Fe2Co3Ge (space group P-3m1)
functional: r2SCAN meta-GGA
remark: doubtful
density of states within about 0.4 eV of the Fermi level: 0.357 states/eV per atom
spin polarisation near the Fermi level: -17.36 %

cubic triniobium tin, Pd atom occupying a Sn lattice site (Pd_Sn), 1 in every 8 substituted
functional: rev-vdW-DF2
density of states within about 0.4 eV of the Fermi level: 1.124 states/eV per atom

IrLa₂Pd (space group Fm3̄m), Fe atom occupying an Ir lattice site (Fe_Ir), 1 in every 8 substituted
functional: DFT (PBEsol)
density of states within about 0.4 eV of the Fermi level: 0.676 states/eV per atom
spin polarisation near the Fermi level: -12.68 %
net spin moment of the cell: 0.827 μB
largest spin moment on one atom: 1.687 μB

AlCa₂Pt₃Si₄ (space group C222), Pd atom occupying a Pt lattice site (Pd_Pt) (4-fold site), 1 in every 9 substituted
functional: r2SCAN meta-GGA
density of states within about 0.4 eV of the Fermi level: 0.327 states/eV per atom

GaMgNiRu (space group F4̄3m)
functional: DFT-LDA
density of states within about 0.4 eV of the Fermi level: 0.463 states/eV per atom

Mo₂S₈SnV (space group P3m1), In atom occupying a Mo lattice site (In_Mo) (site 1 of 2), 1 in every 6 substituted
functional: rVV10
density of states within about 0.4 eV of the Fermi level: 0.355 states/eV per atom
spin polarisation near the Fermi level: -13.06 %
largest spin moment on one atom: 0.855 μB

CaAg2Cu9 (space group C2/m), neutral Cu vacancy (site 3 of 3), 36-atom cell
functional: HSE06 hybrid DFT
density of states within about 0.4 eV of the Fermi level: 0.259 states/eV per atom

CdRh₁₁Ta₄ (space group P4/mmm), middle pair
functional: TM
density of states within about 0.4 eV of the Fermi level: 0.588 states/eV per atom

Pd2Au3Cu (space group C2/m), Ag substituting for Pd (site 1 of 3), 1 in 12
functional: r2SCAN meta-GGA
density of states within about 0.4 eV of the Fermi level: 0.363 states/eV per atom

WCrFeAl (space group F-43m)
functional: r2SCAN meta-GGA
density of states within about 0.4 eV of the Fermi level: 0.680 states/eV per atom
spin polarisation near the Fermi level: -88.02 %
largest spin moment on one atom: 0.983 μB

BSe₄Y₅ (space group I4/m)
functional: OFR2
density of states within about 0.4 eV of the Fermi level: 0.339 states/eV per atom

Ca₆LaTe₈ (space group I4/mmm), neutral Te interstitial (Teᵢ), periodic cell with 30 atoms
functional: r2SCAN+SOC
remark: doubtful: a missing or small moment may come from starting with too little spin, or none
density of states within about 0.4 eV of the Fermi level: 0.139 states/eV per atom

Ba2Pt3AuGa4 (space group P-4m2), neutral Pt vacancy (4-fold site), 30-atom cell
functional: r2SCAN meta-GGA
density of states within about 0.4 eV of the Fermi level: 0.565 states/eV per atom

ZrNi5As (space group P4/mmm), Ga substituting for As, 1 in 4
functional: MS0
density of states within about 0.4 eV of the Fermi level: 0.387 states/eV per atom

In₂NbS₆Ta₂ (space group C2), neutral Ta on the In site (Ta_In), periodic cell with 33 atoms
functional: optB88-vdW
density of states within about 0.4 eV of the Fermi level: 0.380 states/eV per atom

W2RuAl5 (space group P4/mmm), Ge substituting for Al (next to 8 Al and 4 W), 1 in 20
functional: r2SCAN+SOC
density of states within about 0.4 eV of the Fermi level: 0.540 states/eV per atom

MgSc4C2S (space group P-6m2), neutral S vacancy, 32-atom cell
functional: r2SCAN meta-GGA
density of states within about 0.4 eV of the Fermi level: 0.556 states/eV per atom

AlGa₃S₂Se₃ (space group Cm)
functional: r2SCAN meta-GGA
density of states within about 0.4 eV of the Fermi level: 0.194 states/eV per atom
energy of mixing from Al4Se3S2 and Ga4Se3S2 in the C2/m structure: -39.11 meV/atom

Ir₃Zr₅ (space group P6₃/mcm), Ru atom occupying an Ir lattice site (Ru_Ir), 1 in every 12 substituted
functional: BEEF-vdW
density of states within about 0.4 eV of the Fermi level: 0.886 states/eV per atom

Al₅Ta₄ (space group I4/mmm), neutral H in an interstitial position (Hᵢ), periodic cell with 27 atoms
functional: HSE12s
density of states within about 0.4 eV of the Fermi level: 0.320 states/eV per atom

CNNbTi (space group P6̄m2), neutral Nb vacancy (V_Nb) (next to 4 C and 1 N), periodic cell with 36 atoms
functional: HSE06 hybrid DFT
density of states within about 0.4 eV of the Fermi level: 0.308 states/eV per atom

NiBi2 (space group Pa-3)
functional: DFT (PBEsol)
density of states within about 0.4 eV of the Fermi level: 0.517 states/eV per atom

PbSnTe₂ (space group Pmma)
functional: rMS-RPBEl
density of states within about 0.4 eV of the Fermi level: 0.180 states/eV per atom

CMo₅N₇Nb₃ (space group Pm), neutral Mo vacancy (V_Mo) (site 1 of 5), periodic cell with 32 atoms
functional: DFT (PBEsol)
density of states within about 0.4 eV of the Fermi level: 0.400 states/eV per atom